bare niobium (110) facet, surface area of 0.92 nm² per cell by r2SCAN+rVV10 -> Φ 4.69 eV
amorphous 1:2:1 indium-gallium-zinc oxide, In atom (neighbours O at 2.10, 2.12, 2.14, 2.22, 2.24 and 2.32 Å; nearest metal In at 3.07 Å; 2.73 Å from the defect) at interstitial H (charge +1; as a hydroxyl; nearest metals Zn at 2.4 Å, Ga at 2.4 Å, In at 2.6 Å, In at 2.6 Å and In at 2.7 Å) by r2SCAN (remark: not checked against measurements; a learned potential made the glass; without the cell's charged background, about 0.2 eV higher per unit of positive charge; with the core hole its sign may differ) -> initial-state In 1s core-level shift (CLS) from the mean In binding energy in the defect-free film 0.15 eV, initial-state In 1s core-level binding energy shift relative to the same atom in the defect-free structure 0.46 eV
Nb at the coincidence interface of Mo(110) with N-terminated WC-type TaN(0001), one solute atom per 1.05 nm², matched at 15:14 surface cells, rotated by 0.4°, TaN strained by 1.4% and -0.7% by r2SCAN (remark: not checked against measurements; an idealized interface, with no sites tried inside the TaN) -> lowest segregation energy, referenced to a substitutional site in bulk Mo (negative values favour segregation) -0.68 eV
monoclinic zirconium oxide (P21/c), tungsten substitutional on zirconium, charge 0, spin 1, about C1 symmetry, nucleus: Zr with 7 O at 2.06 to 2.26 Å, 3.45 Å from the atom with the most spin by PBEsol on HSE06 geometries -> Voronoi spin population of the atom 0.013 electrons
MgZnSe2 (P-4m2), interstitial Ta, an ordered alloy by r2SCAN+rVV10 with HSE06 band edges (remark: a lower state may be missing; spin-orbit coupling matters here, and is left out; less sure for a partly filled d or f shell; the host's gap may be too narrow) -> double donor level (+2/+1) above Ev 2.03 eV, double donor level (+2/+1) below Ec 0.91 eV, donor level (+1/0) above Ev 2.56 eV, donor level (+1/0) below Ec 0.38 eV
gaseous CrO2(OEt)2, name: diethoxodioxochromium by ωB97X-D3(BJ) -> ZPE correction 4.087 eV
monoclinic hafnium dioxide (P21/c), tungsten in an interstitial position, overall spin moment 0 μB when the defect charge is +4, 1 μB when it is +3 by HISS (remark: the spin is unsure; an unsure charge correction; this method missed its lab check) -> transition level (+4/+3) above Ev 2.89 eV, transition level (+4/+3) below Ec 3.68 eV
gas-phase protolysis Ta((CH3)3CN)(N(CH3)2)3 + H2O2 → Ta((CH3)3CN)(N(CH3)2)2(OOH) + HN(CH3)2 by PBE0-D3(BJ)//ωB97X-D3(BJ) (remark: the same calculation in ωB97M-V missed its lab check on transition metals' reaction enthalpies) -> ΔH of reaction at 298 K -59.4 kJ mol⁻¹
bilayer of GaSe-type GaInS2 (S-In-Ga-S from the bottom) on PtSe2 in AbC AccA stacking, stacking sequence read from the bottom up, capital letters denote anions, lattice-matched by strain by optB86b-vdW (remark: not checked against measurements; sensitive to the choice of valence shells) -> interlayer distance between facing atomic planes 2.950 Å
bare (0001) surface of α-quartz SiO2, capped by siloxane (Si–O–Si) bridges, etch step (*O)3SiF + HF(g) + HF(g) → (*O)2SiF2 + *OH + HF(g) (HF breaking the Si-O back bond, with a second HF as the proton's relay; once the site has reacted with 1 HF), simulation cell of 1.44 nm² by r2SCAN+rVV10 (remark: this method missed its lab check on barriers) -> energy barrier from the adsorbed reactants to the transition state 0.75 eV, ΔETS vs. isolated reactants -0.03 eV, reverse barrier height measured from the adsorbed product state 0.21 eV
pristine ruthenium (0001) substrate, surface Ru atom (bonded to 9 Ru, and to O of the adsorbate; level with the adsorbate-free surface's top heavy atom; one of 3 alike) beside intact adsorbed Ru(acac)3, areal coverage of 0.63 per square nanometer by PBEsol ΔSCF on r2SCAN+rVV10 geometries (remark: its lab check passed, but had no case like this; partly dissociated, with a bond stretched by over 18%) -> Ru 3d5/2 binding energy (referenced to the Fermi level, calibrated to one measured line) 279.93 eV, ruthenium 3d5/2 core-electron binding energy shift (ΔCEBE) from the same level in the substrate -0.07 eV
Br-terminated Si(100)-(2×1) (one Br per dimer atom), etch step (*Si)2SiBr2 + HCl(g) → (*Si)SiBr2Cl + *SiH (HCl breaking the Si-Si back bond; once the site has reacted with 1 Br2), simulation cell of 1.18 nm² by rev-vdW-DF2//r2SCAN+rVV10 (remark: r2SCAN+rVV10 missed its lab check on barriers; a barrierless path may exist; a lower path may exist; includes the strain of a crowded layer; one ligand starts as a bridge to another atom) -> energy barrier from the adsorbed reactants to the transition state 1.90 eV, ΔETS vs. isolated reactants 1.69 eV, activation energy of the reverse reaction 1.48 eV
CHCCHO_ads on rhodium (100) by r2SCAN+rVV10//rev-vdW-DF2 (remark: the same calculation in rev-vdW-DF2 missed its lab check) -> surface binding energy of the adsorbate, Eb (negative if bound) -4.59 eV, formation energy relative to CH4(g), H2O(g) and H2(g) 3.07 eV
Si3N4/Si(001) stack, N atom (bonded to 3 Si at 1.65 to 1.78 Å; 2.8 Å from the defect's centre; 3.7 Å into the amorphous Si3N4 from the other interface) at an N vacancy (charge +1; 4.3 Å into the amorphous Si3N4 from the interface) in a stack by HSE06 ΔSCF (remark: atoms' shifts narrowly missed their lab check; one small model of the interface) -> N 1s core-electron binding energy shift (ΔCEBE), zeroed at the interior average of the amorphous Si3N4 film without the defect 1.50 eV
the reaction Cu(hfac)2* → Cu(CF3C(O)CC(CF3)O)(hfac)* + H* on Al-terminated θ-CuAl2(001) precovered with 1.6 CH3CH(CH2)CH3 per nm², 1.83 nm² cell, hfac: hexafluoroacetylacetonate by r2SCAN+rVV10//rev-vdW-DF2 (remark: the same calculation in rev-vdW-DF2 missed its lab check on clean surfaces' barriers; the surface itself rearranges; an adsorbed state may be short-lived; it may split as it lands; the layer has a lower arrangement that the search missed; the layer rearranges into a lower form than its reference) -> activation energy from the adsorbed reactant 2.69 eV
clean Al(110) + 2.2 F/nm², recoil ejection of F from the surface, outermost F atom with 1 F-Al bond to the surface, recoil along the outward surface normal, 0.90 nm² cell, 0 K by r2SCAN (remark: this method missed its lab check on differences between elements' cohesive energies) -> rigid dissociation energy for loss of neutral F (no atoms relaxed) 5.48 eV
cubic Y2O3 (Ia-3), vacancy of O next to a vacancy of Y, charge 0, spin 1/2, on the Y site with 6 O at a mean 2.28 Å, about C1 symmetry, nucleus: O with 3 Y at 2.14 to 2.19 Å, 3.27 Å from the atom with the most spin by HSE06 (remark: this charge is never the stable one) -> ¹⁷O principal hyperfine coupling constant (smallest in magnitude) 0.32 MHz, ¹⁷O principal hyperfine coupling constant (middle by magnitude) 0.51 MHz, largest-magnitude principal value of the ¹⁷O hyperfine tensor -9.03 MHz, core-polarisation term of the isotropic ¹⁷O HFCC 2.58 MHz
thermal ALD of TiSi2 on Si-terminated C49-TiSi2(021) (axes a < c < b) from Ti(CH3)Cl3, then SiH3Cl, doses: 10 Pa for 2 s then 100 Pa for 10 s, with 5 s purges by a mean-field microkinetic model on optB88-vdW//rev-vdW-DF2 (worse than guessing on published processes) (remark: this model missed its lab check; the model has no sink for the precursor's carbon, so any that stays limits growth; no growth of TiSi2, with solid SiC favoured; that may be false, as this functional puts deposition too far uphill) -> net growth per cycle (GPC) of Si at 200 °C 0.00 atoms/nm², net growth per cycle (GPC) of Ti at 200 °C 0.00 atoms/nm², net growth per cycle (GPC) of Si at 300 °C 0.00 atoms/nm², net growth per cycle (GPC) of Ti at 300 °C 0.00 atoms/nm², net growth per cycle (GPC) of Si at 400 °C 0.00 atoms/nm², net growth per cycle (GPC) of Ti at 400 °C 0.00 atoms/nm²
amorphous In-Ga oxide (In:Ga = 1:2), O atom (bonded to 1 In and 2 Ga; 2.78 Å from the defect) at an O vacancy holding one H (charge +1; as H on metal; the missing O was bonded to 1 In and 3 Ga; nearest metals Ga at 1.9 Å, Ga at 1.9 Å, Ga at 2.4 Å, In at 2.7 Å and Ga at 3.2 Å) by LAK on r2SCAN geometries (remark: such values missed their lab check; a learned potential made the glass) -> ¹⁷O quadrupole coupling constant (C_Q) 3.87 MHz
O vacancy plus H close to the interface between amorphous Al2O3 and β-phase Ga2O3(-201), 3.1 Å into the a-Al2O3 from interface 1 by r2SCAN (remark: one site in one model; the passivant doesn't stay bonded at the defect; includes a wider rearrangement of the stack; its depth differs with its charge; the same calculation in HSE06 missed its lab check) -> (+3/+1) defect level above EV of β-Ga2O3 2.36 eV
alpha-aluminium oxide (R-3c), silicon–hydrogen complex (Si_Al–H_i), net magnetization 1 μB (q = +1), 0 μB (q = 0), metastable geometry for q = +1 by HISS (remark: one charge is never the lowest (negative U); this method missed its lab check) -> donor level (+1/0) above Ev 4.67 eV, donor level (+1/0) below Ec 4.78 eV
Ge (Fd-3m), ordered alloy with As on 1 of 16 Ge sites, neutral Ge15As cell of symmetry F-43m, in tension along [111], other stresses relaxed by PBEsol -> true tensile stress at 1% strain 0.85 GPa, true tensile stress at 2.5% strain 2.38 GPa, true tensile stress at 5% strain 4.82 GPa, true tensile stress at 7.5% strain 7.04 GPa, true tensile stress at 10% strain 8.97 GPa, true tensile stress at 12.5% strain 10.5 GPa
step NH3* + F* → NH2* + HF* on the η2-CuAl(001) surface terminated by Al/Cu (setting b < c < a) by optB88-vdW//rev-vdW-DF2 (remark: not checked against measurements) -> ΔEr (each adsorbed species calculated separately) 1.40 eV
gas-phase abstraction Si(CH3)3(N(CH3)2) + F → Si(CH3)3(N(CH2)(CH3)) + HF by r2SCAN-D4//ωB97X-D3(BJ) -> ΔH of reaction at 298 K -194.7 kJ mol⁻¹
Ni_Si in TiSi(210) (Si/Ti-terminated, site depth 0.7 Å), axes b < c < a by rev-vdW-DF2 (remark: this method missed its lab check on pure metals) -> energy change on replacing one Si with Ni (solid Si and ferromagnetic solid Ni reservoirs) 1.02 eV, segregation energy E_seg with respect to the same type of site at a depth of 5.0 Å (negative if this site is favoured) 0.16 eV
4H-carborundum, beryllium substitutional on silicon, 4H polytype, charge -1, spin 1/2, on the hexagonal site of Si, about Cs symmetry, nucleus: C with 4 Si at 1.88 to 1.90 Å, 2.95 Å from the atom with the most spin by HSE06 -> isotropic HFCC for ¹³C 11.5 MHz, anisotropic ¹³C HFC A_aniso (A∥ = A_iso + 2A_aniso) 4.29 MHz, Voronoi spin population of the atom 0.038 electrons, Ns↑ − Ns↓ in the atom's PAW sphere 0.002 electrons, l = 1 component of the spin population in the atom's PAW sphere 0.022 electrons
2H-molybdenum(IV) sulfide, fluorine–niobium complex (F_S–Nb_Mo), 2H polytype, at the measured lattice, charge 0, atom: Nb with 1 F at 2.22 Å and 5 S at 2.42 to 2.43 Å, part of the defect by r2SCAN -> Nb Bader charge q (ground state) 1.69 e
tantalum metal (Im-3m), random substitution of tantalum by niobium, 12.0 defects per 100 lattice sites by PBEsol -> r.m.s. atomic displacement √⟨u²⟩ relative to the lattice sites 0.02 Å, largest principal lattice strain in any cell vs. the perfect crystal at the same volume (±2 points) 0.4 %
a-In-Zn-O (cation ratio In:Zn = 5:1), In atom (neighbours O at 2.14, 2.15, 2.19, 2.20, 2.25 and 2.32 Å; nearest metal In at 3.27 Å; 2.37 Å from the defect) at interstitial H (charge +1; as a hydroxyl; nearest metals Zn at 2.3 Å, In at 2.4 Å, In at 2.4 Å, In at 2.6 Å and In at 3.7 Å) by r2SCAN (remark: not checked against measurements; a learned potential made the glass; without the cell's charged background, about 0.2 eV higher per unit of positive charge; with the core hole its sign may differ) -> initial-state In 1s core-level shift (CLS) from the mean In binding energy in the defect-free film 0.08 eV, initial-state In 1s core-level binding energy shift relative to the same atom in the defect-free structure 0.41 eV
gaseous PtBrF5 by ωB97M-V//ωB97X-D3(BJ) -> ground-state multiplicity 3
HBr on rutile GeO2(110) with a fluorinated surface of 5.6 terminal and 5.6 bridging F per nm², non-dissociative adsorption, θ = 0.93 nm⁻² by r2SCAN+rVV10 -> surface deformation energy 0.01 eV, deformation energy of the adsorbate 0.00 eV, adsorbate-surface interaction energy relative to the deformed fragments -0.28 eV, nonlocal vdW term of the adsorption energy -0.12 eV, ΔZPE of adsorption 0.03 eV, ω_max of the adsorbate (harmonic) 2593 1/cm
interstitial molecular O2 in amorphous In-Ga-Zn-O with In:Ga:Zn of 4:1:1 by DD-PBE0 (remark: a learned potential made the glass; not checked against measurements; it may sooner change its charge at most sites; a lower hop is often missed; one hop doesn't show how mobile it is; the sites that gave a value needn't be typical) -> σ of the lowest single-hop migration energy Em of O2 over void-adjacent sites (q = 0) 0.88 eV